tetragonal In4Te2SeS (I-4m2), +1.5% biaxial strain parallel to (001) by DFT (PBEsol) -> DOS near E_F (about ±0.2 eV) 0.414 states/eV per atom, average in-plane normal stress (+ tensile, − compressive) 1.371 GPa
Cd5Mg5S2Se8 (Cm) by DFT (PBE) -> average distance from the Mg site to its 4 nearest neighbors 2.577 Å